First-principles data

compound  system  functional  ⁴⁷Ti Fermi contact term a_iso [MHz]  ⁴⁷Ti anisotropic hyperfine coupling b (A∥ = a + 2b) [MHz]  e²qQ/h of ⁴⁷Ti [MHz]  atomic spin population (Voronoi partitioning) [electrons]
anatase (O2Ti)  Al_Ti–N_O center, charge +1, spin 1/2, about Cs symmetry, nucleus: Ti with 6 O at 1.82 to 2.16 Å, 3.13 Å from the atom with the most spin  PBEsol on HSE06 geometries  1.29  0.22  27.7  0.008